Formula; Space group; Case; Functional; Remark; Result
IrCo2Ni; I-4m2; neutral vacancy on the Co sublattice (site 1 of 2), 32 atoms/cell; DFT-r2SCAN; -; "density of states within about 0.4 eV of the Fermi level 0.810 states/eV per atom; spin polarisation near the Fermi level -44.02 %; net spin moment of the cell 43.32 μB; largest spin moment on one atom 2.145 μB"
SrAg2Zn; R-3m; -; DFT-r2SCAN; -; density of states within about 0.4 eV of the Fermi level 0.399 states/eV per atom
TiNiSi-type MnNiGe; -; -; DFT-PBEsol; -; "density of states within about 0.4 eV of the Fermi level 0.515 states/eV per atom; spin polarisation near the Fermi level -40.32 %; largest spin moment on one atom 2.878 μB"
In3GaTe3Se; P1; -; DFT-PBEsol; -; density of states within about 0.4 eV of the Fermi level 0.407 states/eV per atom
SrWGaO5; C2/c; -; rev-vdW-DF2; -; density of states within about 0.4 eV of the Fermi level 0.363 states/eV per atom
VMnNi14; P4/mmm; neutral B in an interstitial position, 32 atoms/cell; r2SCAN+rVV10; doubtful; "density of states within about 0.4 eV of the Fermi level 0.976 states/eV per atom; spin polarisation near the Fermi level -50.35 %; net spin moment of the cell 18.43 μB; largest spin moment on one atom 3.556 μB"
NbW4Mo; Amm2; Hf atom occupying a Nb lattice site, 1 of 6 replaced; r2SCAN+SOC; -; density of states within about 0.4 eV of the Fermi level 0.397 states/eV per atom
In4HgSeTe2; P2/m; -; HSEsol; -; density of states within about 0.4 eV of the Fermi level 0.322 states/eV per atom